Q: What does PBE give for ordered Sn0.75Si0.25C [P-43m]?
A: The formation enthalpy is 0.6 eV/atom.

Q: What does PBE0 give for the (100) surface of Bi2O2Se [I4/mmm] (7.7 Å film)?
A: The calculated VBM–CBM gap is 2.8 eV.

Task: estimate the rev-vdW-DF2 result for a 2D sheet of SnPbS2 [P21/m] (N = 3 layers).
Answer: orientationally averaged effective hole mass (harmonic average) 0.388 m0

Q: What does PBE+D3 give for a neutral gallium-on-arsenic antisite in CuAu-I ordered In0.5Ga0.5As (periodic cell with 32 atoms)?
A: The calculated E_gap (HOMO-LUMO) is 0.000 eV.